## HfZrCB (P4/mmm)
PBEsol results
mean atomic volume: 13 Å³ per atom